{"formula": "4H-SiC", "sg": "P63mc", "case": "Ti on Si's site next to interstitial H, 4H polytype, charge 0, spin 1/2, on the quasi-cubic site of Si, about Cs symmetry, nucleus: Si with 4 C at 1.84 to 1.93 Å, 2.83 Å from the atom with the most spin", "xc": "DFT-HSE06", "remark": "this charge is never the stable one; the isotropic part lacks core polarization", "²⁹Si A-tensor principal component of least magnitude [MHz]": -43.1, "²⁹Si principal hyperfine coupling constant (intermediate in magnitude) [MHz]": -43.5, "largest-magnitude principal value of the ²⁹Si hyperfine tensor [MHz]": -46.9}